Calculations on the etch reaction CuCl(s) + 2 SMe2(g) → CuCl(SMe2)2(g) of CuCl bulk (space group F-43m) with r²SCAN+rVV10 yield a ΔE_overall per atom removed of -0.13 eV. With HSE06-D3(BJ)//r²SCAN+rVV10, we obtain for the etch reaction GaF3(s) + 3 H2(g) → GaH3(g) + 3 HF(g) of bulk GaF3 (space group R-3c) (remark: only r2SCAN+rVV10 has a lab check's verdict) a ΔE_overall per atom removed of 4.05 eV. Calculations on the reaction Hf* + 4 F* + 2 Hdmae(g) → Hf vacancy + HfF2(dmae)2(g) + 2 HF(g) (dmae = 2-dimethylaminoethoxide) at a top Hf atom (originally bonded to 6 F; already out on the surface, 6.3 Å from its lattice site) on fluorinated m-HfO2(-111), F areal density 18.3 × 10¹⁴ cm⁻² (rebuilt surface geometry, in-plane cell area 1.31 nm²) with rev-vdW-DF2//r²SCAN+rVV10 (remark: r2SCAN+rVV10 missed its lab check on which materials etch; the last uptake includes an O atom's return to its site; the surface has many rebuilt forms, and lower ones may exist; the surface is metastable, as it has a lower form) yield a ΔE_overall per atom removed of 1.81 eV. With ωB97M-V//r²SCAN+rVV10, we obtain for the reaction Sc* + 3 F* + pyridine(g) → Sc vacancy + ScF3(py)(g) (py = pyridine) at a top Sc atom (originally bonded to 6 F) on ScF3(100) at its sixfold site (1.62 nm² cell) (remark: not checked against measurements; includes a rearrangement of the surface; the vacancy's form may be peculiar to r2SCAN+rVV10) a ΔE_overall per atom removed of 3.00 eV. Calculations on the reaction Sn* + 4 F* + 3 Si(CH3)3(OCH3)(g) → Sn vacancy + SnF(OCH3)3(g) + 3 SiF(CH3)3(g) at a top Sn atom (originally bonded to 5 O and 1 F) on SnO2(110) (rutile, fluorinated, F coverage 9.3 nm⁻²) (surface area of 1.29 nm² per cell) with RPBE//r²SCAN+rVV10 (remark: r2SCAN+rVV10 missed its lab check on which materials etch; sensitive to the slab's thickness; the last uptake includes an O atom's return to its site) yield a ΔE_overall per atom removed of 1.81 eV. With r²SCAN+rVV10, we obtain for the reaction Mg* + 2 F* + THF(g) → Mg vacancy + MgF2(THF)(g) at a top Mg atom (originally bonded to 5 F) on (110)-oriented MgF2 surface (surface area of 1.58 nm² per cell) (remark: not checked against measurements) a ΔE_overall per atom removed of 4.88 eV. Calculations on the reaction Ti* + 4 F* + SiH4(g) → Ti vacancy + TiHF3(g) + SiH3F(g) at a top Ti atom (originally bonded to 4 O and 2 F) on fluorinated anatase TiO2 (101) slab with 10.3 F atoms per square nanometre (surface area of 1.16 nm² per cell) with r²SCAN+rVV10 (remark: this method missed its lab check on which materials etch) yield a ΔE_overall per atom removed of 4.50 eV. With RPBE//r²SCAN+rVV10, we obtain for the etch reaction ZnF2(s) + DME(g) → ZnF2(DME)(g) (DME = 1,2-dimethoxyethane) of ZnF2 bulk (space group P42/mnm) (remark: only r2SCAN+rVV10 has a lab check's verdict) a ΔE_overall per atom removed of 0.80 eV. Calculations on the reaction Pd* + 2 Cl* + 2 Hhfac(g) → Pd vacancy + Pd(hfac)2(g) + 2 HCl(g) at a top Pd atom (originally bonded to 4 Cl) on (110) facet of α-PdCl2 (surface area of 1.55 nm² per cell) with HSE06-D3(BJ)//r²SCAN+rVV10 (remark: r2SCAN+rVV10 missed its lab check on which materials etch) yield a ΔE_overall per atom removed of 4.24 eV. Calculations on the reaction Zr* + 4 F* + 4 HNMe2(g) → Zr(NMe2)4(g) + 4 HF(g) at the added Zr atom (originally bonded to 6 F) on β-ZrF4(100) with one added ZrF4 unit (surface area of 1.54 nm² per cell) with HSE06-D3(BJ)//r²SCAN+rVV10 (remark: r2SCAN+rVV10 missed its lab check on which materials etch) yield a ΔE_overall per atom removed of 6.26 eV. Calculations on the etch reaction PbF2(s) + 2 HCOOH(g) → Pb(HCOO)2(g) + 2 HF(g) of PbF2 bulk (space group Fm-3m) with r²SCAN+rVV10 yield a ΔE_overall per atom removed of 2.10 eV. With HSE06-D3(BJ)//r²SCAN+rVV10, we obtain for the reaction Zr* + 4 F* + 2 NH3(g) → ZrF2(NH2)2(g) + 2 HF(g) at the added Zr atom (originally bonded to 6 F) on β-ZrF4(100) with one added ZrF4 unit (surface area of 1.54 nm² per cell) (remark: r2SCAN+rVV10 missed its lab check on which materials etch) a ΔE_overall per atom removed of 4.02 eV. Calculations on the etch reaction 1/2 Cu2O(s) + CF3COOH(g) → Cu(CF3COO)(g) + 0.5 H2O(g) of bulk Cu2O (space group Pn-3m) with HSE06-D3(BJ)//r²SCAN+rVV10 (remark: only r2SCAN+rVV10 has a lab check's verdict) yield a ΔE_overall per atom removed of 2.22 eV. With rev-vdW-DF2//r²SCAN+rVV10, we obtain for the reaction Mn* + 2 Cl* + H(Me2amd)(g) → Mn vacancy + MnCl(Me2amd)(g) + HCl(g) (Me2amd = N,N'-dimethylacetamidinate) at a top Mn atom (originally bonded to 5 Cl) on MnCl2(10-14) (1.58 nm² cell) (remark: r2SCAN+rVV10 missed its lab check on which materials etch) a ΔE_overall per atom removed of 2.67 eV. Calculations on the reaction Ni* + 2 F* + PMe3(g) → Ni vacancy + NiF2(PMe3)(g) at a top Ni atom (originally bonded to 5 F) on (110)-oriented NiF2 surface (surface area of 1.20 nm² per cell) with r²SCAN+rVV10 (remark: not checked against measurements; a structure isn't fully relaxed; another spin state is close in energy) yield a ΔE_overall per atom removed of 4.01 eV. Calculations on the reaction In* + 3 F* + NH3(g) → In vacancy + InF2(NH2)(g) + HF(g) at a top In atom (originally bonded to 3 O and 3 F) on fluorine-terminated bixbyite-type In2O3(111) with a F surface density of 3.4 nm⁻² (surface area of 1.78 nm² per cell) with r²SCAN+rVV10 (remark: this method missed its lab check on which materials etch) yield a ΔE_overall per atom removed of 6.99 eV. Calculations on the etch reaction AgCl(s) + C2H6(g) → Ag(C2H5)(g) + HCl(g) of AgCl bulk (space group Fm-3m) with r²SCAN+rVV10 yield a ΔE_overall per atom removed of 4.02 eV. With HSE06-D3(BJ)//r²SCAN+rVV10, we obtain for the reaction Ni* + 2 HCl(g) + 2 CO(g) → Ni vacancy holding 2 H + NiCl2(CO)2(g) at a top Ni atom (originally bonded to 5 O) on clean NiO(100) (surface area of 1.38 nm² per cell) (remark: not checked against measurements) a ΔE_overall per atom removed of -0.72 eV. With r²SCAN+rVV10, we obtain for the reaction Al* + 3 F* + 3 H(Me2amd)(g) → Al vacancy + Al(Me2amd)3(g) + 3 HF(g) (Me2amd = N,N'-dimethylacetamidinate) at a top Al atom (originally bonded to 5 F) on (11-20) facet of α-AlF3 (surface area of 1.39 nm² per cell) (remark: this method missed its lab check on which materials etch) a ΔE_overall per atom removed of 5.22 eV. With HSE06-D3(BJ)//r²SCAN+rVV10, we obtain for the etch reaction LaCl3(s) + PEt3(g) → LaCl3(PEt3)(g) of bulk LaCl3 (space group P63/m) (remark: only r2SCAN+rVV10 has a lab check's verdict) a ΔE_overall per atom removed of 2.20 eV. Calculations on the etch reaction NiCl2(s) + 2 CH3COOH(g) → Ni(CH3COO)2(g) + 2 HCl(g) of NiCl2 bulk (space group R-3m) with rev-vdW-DF2//r²SCAN+rVV10 (remark: only r2SCAN+rVV10 has a lab check's verdict; a structure isn't fully relaxed; another spin state is close in energy) yield a ΔE_overall per atom removed of 1.98 eV. Calculations on the reaction Sn* + 4 F* + 2 SiI4(g) → Sn vacancy + SnF2I2(g) + 2 SiFI3(g) at a top Sn atom (originally bonded to 6 F) on (001)-oriented SnF4 surface (surface area of 1.65 nm² per cell) with r²SCAN+rVV10 (remark: this method missed its lab check on which materials etch) yield a ΔE_overall per atom removed of 2.03 eV.